Computed values

WC run on O3-KCrS2, spins alternating (0001) planes (remark: doubtful: it includes the strain energy of another functional's geometry) finished: energy relative to the FM-initialized state = -0.13 meV per Cr atom